DFT results

Within r2SCAN molecular dynamics, the recoil ejection of AlCl from the surface of Cl/Al(111) at a coverage of 14.5 atoms/nm² (kick along the outward normal to the group fragment of 1 Al and 1 Cl as a whole with ligands that it shared with its neighbours, which has 8 Al-Al and 1 Cl-Al bonds to the surface and whose Al lies 5.68 Å below the highest atom, 0.83 nm² cell at 0 K, one trajectory after a recoil of 11.31 eV, the departing fragment being the kicked atoms with any ligands that hung on them, less any that have broken away) is found to have a local magnetic moment of the ejected fragment (atomic spheres) at 114.27 fs of 0.00 Bohr magnetons, a local magnetic moment of the ejected fragment (atomic spheres) at 183.5 fs of 0.00 Bohr magnetons, a local magnetic moment of the ejected fragment (atomic spheres) at 231.84 fs of 0.00 Bohr magnetons, a local magnetic moment of the ejected fragment (atomic spheres) at 266.79 fs of 0.00 Bohr magnetons, a local magnetic moment of the ejected fragment (atomic spheres) at 305.74 fs of 0.00 Bohr magnetons and a local magnetic moment of the ejected fragment (atomic spheres) at 344.7 fs of 0.00 Bohr magnetons. Within r2SCAN molecular dynamics, the recoil ejection of HfF from the surface of rearranged form of amorphous HfO2 with F, then modified (added HF: 1.7 per nm²) (outward normal recoil of the entire HfF group, E = 12.23 eV (4 Hf-F + 1 Hf-O bonds to the substrate, Hf depth 1.84 Å from the topmost atom), 1.19 nm² lateral cell, 0 K, 1 trajectory, ejected fragment = kicked atoms + ligands carried along − any that split off) (remark: may be off, as the trajectory didn't conserve energy well; a learned potential made the glass) is found to have a local magnetic moment of the ejected fragment (atomic spheres) at 191.8 fs of 0.00 Bohr magnetons, a local magnetic moment of the ejected fragment (atomic spheres) at 250.3 fs of 0.00 Bohr magnetons, a local magnetic moment of the ejected fragment (atomic spheres) at 305.8 fs of 0.00 Bohr magnetons and a local magnetic moment of the ejected fragment (atomic spheres) at 368.8 fs of 0.00 Bohr magnetons. Within r2SCAN molecular dynamics, the recoil ejection of ZnF from the surface of initially bare amorphous InGaZnO4, then modified (O replaced by 2 F: 3.4 per nm²) (kick along the outward normal to the group ZnF as a whole with ligands that it shared with its neighbours, which has 2 Zn-O, 2 Zn-F and 1 F-Ga bonds to the surface and whose Zn lies 1.20 Å below the highest atom, 1.16 nm² cell at 0 K, one trajectory after a recoil of 7.585 eV, the departing fragment being the kicked atoms with any ligands that hung on them, less any that have broken away) (remark: may be off, as the trajectory didn't conserve energy well; a learned potential made the glass) is found to have a local magnetic moment of the ejected fragment (atomic spheres) at 150.21 fs of 0.00 Bohr magnetons and a local magnetic moment of the ejected fragment (atomic spheres) at 192.12 fs of 0.00 Bohr magnetons. Within r2SCAN molecular dynamics, the recoil ejection of F from the surface of Si(100)(2×1) with H–Si–Si–H dimers after taking up 3.4 × 10¹⁴ HF/cm² (kick along the outward normal to the F atom, which has 1 F-Si bond to the surface and is outermost, 1.18 nm² cell at 0 K, one trajectory after a recoil of 5.929 eV, the departing fragment being the kicked atoms with any ligands that hung on them, less any that have broken away) (remark: may be off, as the trajectory didn't conserve energy well) is found to have a local magnetic moment of the ejected fragment (atomic spheres) at 7.23 fs of 0.00 Bohr magnetons, a local magnetic moment of the ejected fragment (atomic spheres) at 15.85 fs of 0.00 Bohr magnetons, a local magnetic moment of the ejected fragment (atomic spheres) at 29.35 fs of 0.00 Bohr magnetons and a local magnetic moment of the ejected fragment (atomic spheres) at 113.35 fs of 0.05 Bohr magnetons. Within r2SCAN molecular dynamics, the recoil ejection of Si(OH)2 from the surface of trigonal α-quartz SiO2 (0001), bare and siloxane-reconstructed, then loaded with HF at 4.9 per square nanometre (outward normal recoil of the entire Si(OH)2 group, E = 19.47 eV (2 Si-O bonds to the substrate, Si depth 1.32 Å from the topmost atom), 1.44 nm² lateral cell, 0 K, 1 trajectory, ejected fragment = kicked atoms + ligands carried along − any that split off) is found to have a local magnetic moment of the ejected fragment (atomic spheres) at 6.94 fs of 0.00 Bohr magnetons, a local magnetic moment of the ejected fragment (atomic spheres) at 14.11 fs of 0.00 Bohr magnetons, a local magnetic moment of the ejected fragment (atomic spheres) at 23.1 fs of 0.00 Bohr magnetons, a local magnetic moment of the ejected fragment (atomic spheres) at 34.56 fs of 0.00 Bohr magnetons, a local magnetic moment of the ejected fragment (atomic spheres) at 54.28 fs of 0.00 Bohr magnetons and a local magnetic moment of the ejected fragment (atomic spheres) at 81.61 fs of 0.00 Bohr magnetons. Within r2SCAN molecular dynamics, the recoil ejection of ZrF from the surface of monoclinic ZrO2(-111), initially bare, with O replaced by 2 F at 6.8 per nm² (outward-normal kick to the whole ZrF group incl. shared ligands, 4 Zr-O, 3 Zr-F and 1 F-Zr bonds to the surface, Zr 2.95 Å below the highest atom, 1.33 nm² cell, 0 K, one trajectory, 14.21 eV recoil, departing fragment = kicked atoms plus ligands that stayed on them, minus any that broke away) (remark: may be off, as the trajectory didn't conserve energy well) is found to have a local magnetic moment of the ejected fragment (atomic spheres) at 10.39 fs of 0.00 Bohr magnetons, a local magnetic moment of the ejected fragment (atomic spheres) at 22.52 fs of 0.00 Bohr magnetons, a local magnetic moment of the ejected fragment (atomic spheres) at 36.25 fs of 0.00 Bohr magnetons, a local magnetic moment of the ejected fragment (atomic spheres) at 50.49 fs of 0.00 Bohr magnetons, a local magnetic moment of the ejected fragment (atomic spheres) at 67.66 fs of 0.00 Bohr magnetons and a local magnetic moment of the ejected fragment (atomic spheres) at 86.18 fs of 0.00 Bohr magnetons. The recoil ejection of SiF from the surface of β-Si3N4(0001) functionalized with 6.0 F/nm² and 6.0 NH/nm² (outward normal recoil of the entire SiF group, E = 21.86 eV (3 Si-N bonds to the substrate, Si depth 1.28 Å from the topmost atom), 1.50 nm² lateral cell, 0 K, 1 trajectory, ejected fragment = kicked atoms + ligands carried along − any that split off) was studied in r2SCAN molecular dynamics, where its local magnetic moment of the ejected fragment (atomic spheres) at 5.73 fs equals 0.00 Bohr magnetons, its local magnetic moment of the ejected fragment (atomic spheres) at 11.63 fs equals 0.00 Bohr magnetons, its local magnetic moment of the ejected fragment (atomic spheres) at 19.05 fs equals 0.17 Bohr magnetons, its local magnetic moment of the ejected fragment (atomic spheres) at 27.44 fs equals 0.22 Bohr magnetons, its local magnetic moment of the ejected fragment (atomic spheres) at 37.19 fs equals 0.05 Bohr magnetons and its local magnetic moment of the ejected fragment (atomic spheres) at 52.19 fs equals 0.14 Bohr magnetons.